First-principles data

| Crystal | Theory | Remark | Result | observed |
|---|---|---|---|---|
| orthorhombic RuP2(001)/monoclinic HfZrO4(102) [ferroelectric hafnia (210)], lattice match 3 | r2SCAN+rVV10 with HSE06 band edges | - | barrier height for holes going from RuP2 to HfZrO4 3.71 eV; barrier height for electrons going from HfZrO4 to RuP2 -0.962 eV | - |
| P42/mnm MnF2(100) on Fd-3m Si(111) | r2SCAN+rVV10 with HSE06 band edges | - | barrier height for holes going from MnF2 to Si -2.00 eV; barrier height for electrons going from Si to MnF2 1.71 eV | - |
| tetragonal Ba3SiO5(112)/orthorhombic Sc2S3(001) | r2SCAN+rVV10 with HSE06 band edges | - | barrier height for holes going from Ba3SiO5 to Sc2S3 -1.44 eV; barrier height for electrons going from Sc2S3 to Ba3SiO5 1.56 eV | - |
| cubic LaAlO3(110)/cubic Y2O3(110) | r2SCAN+rVV10 with HSE06 band edges | - | barrier height for holes going from LaAlO3 to Y2O3 -0.148 eV; barrier height for electrons going from Y2O3 to LaAlO3 -0.958 eV | - |
| orthorhombic SrZrO3(010)/cubic Ge(110), lattice match 4 | r2SCAN+rVV10 with HSE06 band edges | - | barrier height for holes going from SrZrO3 to Ge -3.79 eV; barrier height for electrons going from Ge to SrZrO3 0.845 eV | - |
| rhombohedral Bi2Se3(0001)/rhombohedral KDyS2(10-11), lattice match 2 | r2SCAN+rVV10 with HSE06 band edges | 4f levels left out | barrier height for holes going from Bi2Se3 to KDyS2 -0.119 eV; barrier height for electrons going from KDyS2 to Bi2Se3 -3.06 eV | - |
| TiO2(101) [P4_2/mnm]/orthorhombic MgB4(001), lattice match 3 | r2SCAN+rVV10 with HSE06 band edges | - | barrier height for holes going from TiO2 to MgB4 -2.82 eV; barrier height for electrons going from MgB4 to TiO2 -0.123 eV | - |
| Pm-3m Ca3BiN(110) on Fd-3m Si(110) | r2SCAN+rVV10 with HSE06 band edges | - | barrier height for holes going from Ca3BiN to Si 0.560 eV; barrier height for electrons going from Si to Ca3BiN 0.153 eV | - |
| cubic Ge(110)/cubic Si(110), lattice match 3 | r2SCAN+rVV10 with HSE06 band edges | - | barrier height for holes going from Ge to Si 0.919 eV; barrier height for electrons going from Si to Ge 0.475 eV | the interface of Si with Ge: valence band offset 0.4 eV (in size, (111) face, Si deposited on cleaved Ge(111), photoemission), conduction band offset 0.222 eV (in size, 298 K, n-Ge on p-Si heterojunction, capacitance-voltage) |
| I-42m Cu2WS4(001) on F-43m GaAs(110), fit 2 | r2SCAN+rVV10 with HSE06 band edges | - | barrier height for holes going from Cu2WS4 to GaAs -1.39 eV; barrier height for electrons going from GaAs to Cu2WS4 -0.393 eV | - |
| R3m MoS2(0001) on Pna21 CdP2(100) | r2SCAN+rVV10 with HSE06 band edges | - | barrier height for holes going from MoS2 to CdP2 -0.495 eV; barrier height for electrons going from CdP2 to MoS2 -1.20 eV | - |
| cubic GaSb(110)/cubic SrTiO3(110), lattice match 2 | r2SCAN+rVV10 with HSE06 band edges | - | barrier height for holes going from GaSb to SrTiO3 2.79 eV; barrier height for electrons going from SrTiO3 to GaSb 0.0725 eV | - |